Calculated properties

r²SCAN+rVV10//rev-vdW-DF2 gives the reaction Mo(C2H4)Cp2Cl* → MoCp2Cl* + C2H4* on Mo(110) (remark: the same calculation in rev-vdW-DF2 missed its lab check) an E$_{a}$ from the adsorbed reactant of 0.60 eV.

DFT-r2SCAN gives an In atom (bonded to 5 O; 3.39 Å from the defect) at an O vacancy holding two H (charge 0; as two H on metals; the missing O was bonded to 2 Ga and 1 Zn; nearest metals Ga at 1.9 Å, Zn at 2.1 Å, Ga at 2.2 Å, In at 3.4 Å and Ga at 3.7 Å) in low-density a-InGaZnO$_{4}$ model with ρ = 5.24 g·cm⁻³ (remark: such values missed their lab check, which had only other elements; a learned potential made the glass) a QCC C_Q for In-115 of -269 MHz and a η (EFG) of 0.71.

transition-state theory on PBE0-D3(BJ) gives the gas-phase reaction Ti(NEtMe)(OMe)3 → TiH(OMe)3 + MeN=CHMe (remark: not checked against measurements) a log10 k∞ (s⁻¹) at 200 °C of -8.0, a log10 k∞ (s⁻¹) at 300 °C of -4.3 and a log10 k∞ (s⁻¹) at 400 °C of -1.7.

detailed balance with unit sticking on r²SCAN+rVV10//rev-vdW-DF2 predicts that Ta((CH3)3CN)(N(CH3)2)3 adsorbed on Al-terminated Al3Ta(110) (remark: the same calculation in rev-vdW-DF2 missed its lab check on binding energies) has a common logarithm of the desorption rate coefficient k$_{des}$ in s⁻¹ at 200 °C of -5.8, a common logarithm of the desorption rate coefficient k$_{des}$ in s⁻¹ at 300 °C of -0.8 and a common logarithm of the desorption rate coefficient k$_{des}$ in s⁻¹ at 400 °C of 2.7.

DFT-HSE06 predicts that the point defect C$_{i}$ in monoclinic Ga$_{2}$O$_{3}$ (spin state with total moment 0 μB for defect charge +4 and 1 μB for defect charge +3) (remark: one charge is never the lowest (negative U)) has a transition level (3+/4+) above E$_{v}$ of 2.72 eV and a transition level (3+/4+) below E$_{c}$ of 1.49 eV.

harmonic transition-state theory on r²SCAN+rVV10//rev-vdW-DF2 gives the reaction Ni(acac)2* → Ni(CH3C(O)CC(CH3)O)(acac)* + H* on Al/Ni-terminated NiAl(110) precovered with 1.2 acac per nm² (1.64 nm² cell, acac: acetylacetonate) (remark: the same calculation in rev-vdW-DF2 missed its lab check on clean surfaces' barriers; may be too fast, as any rise to the separated fragments isn't counted) a log10 of the forward rate constant in s⁻¹ at 200 °C of -8.8, a log10 of the forward rate constant in s⁻¹ at 300 °C of -5.4 and a log10 of the forward rate constant in s⁻¹ at 400 °C of -3.0.

B3LYP-D4/C-PCM gives the first intermediate in the aqueous cleavage of the Si-Ge bond of Si(OSiH3)(GeH3)2-GeH3 (a cluster model of SiGe under its native oxide) by OH⁻ (3 further explicit waters, etchant at 1 mol/L, associative path; at this point: adduct) a length of the Si–Ge bond to the leaving group of 2.407 Å.

PBEsol (partly with r²SCAN force constants) + T-matrix and Boltzmann transport predicts that Ta on B's site in zinc-blende BP (F-43m) (neutral, 2 unpaired electrons, 1e20 defects/cm³) (remark: the same calculation in r2SCAN missed its lab check; leaves out scattering by the defect's spin or reorientation; from a small supercell, whose images affect the defect strongly) has a lattice thermal conductivity κ$_{L}$ at 300 K in the mass-only approximation for defect scattering of 124 W m-1 K-1 and a LTC at 300 K with the defect modelled solely by changes in interatomic force constants of 158 W m-1 K-1.

ωB97M-V without VV10//ωB97X-D3(BJ) predicts that gaseous Ga(allyl)Me (name: (allyl)(methyl)gallium) (remark: not checked against measurements) has a mean electronic polarisability at zero frequency of 13.8 Å^3.

r²SCAN+rVV10 gives 5-atom ruthenium cluster on the (111) surface of platinum (lowest-energy structure found, unreacted with the surface) (remark: this method missed its lab check; the program warned about an electronic state) an energy per atom relative to the bulk metal of 1.34 eV, a mean adsorption energy per atom relative to free atoms (positive = exothermic) of 5.33 eV and an energy required to break up into separate 3- and 2-atom clusters on the surface of 1.31 eV.

DFT (LDA) gives Sr$_{2}$TiO$_{4}$:Sn (Ruddlesden-Popper structure, 2 Sn in place of Ti per 4 f.u.) (lowest arrangement found, stress-free, space group P21/c, the ideal Ruddlesden-Popper cell's axes a ≤ b) (remark: the same calculation in r2SCAN+rVV10 missed its lab check) a soft-mode frequency along the a axis of 144 cm⁻¹, a soft-mode frequency along the b axis of 144 cm⁻¹, a soft-mode frequency ω$_{s}$ in the c direction of 199 cm⁻¹, a soft-mode fraction of the ionic dielectric tensor component ε$_{ion}$,aa of 0.19, a relative contribution of the soft mode to the lattice dielectric constant along b of 0.19 and a relative weight of the soft mode in the phonon part of the permittivity (E ∥ c) of 0.23.

LAK on r²SCAN geometries gives a Ga atom (neighbours O at 1.84, 1.84, 1.86 and 1.88 Å; nearest metal Zn at 2.75 Å; 4.42 Å from the defect) at an O vacancy (charge +1; the missing O was bonded to 4 Zn; nearest metals Zn at 1.7 Å, Zn at 2.1 Å, Zn at 2.1 Å, Zn at 2.6 Å and Zn at 3.2 Å) in amorphous Ga-Zn mixed oxide with a molar Ga-to-Zn ratio of 1:2 (remark: not checked against measurements; a learned potential made the glass; the isotropic part lacks core polarization; this form is never the stable one in HSE06) a Ga-69 isotropic HFCC of 111 MHz, a smallest-magnitude principal value of the ⁶⁹Ga hyperfine tensor of 106 MHz, a principal ⁶⁹Ga HFCC (middle in magnitude) of 107 MHz and a largest-magnitude ⁶⁹Ga A-tensor principal component of 121 MHz.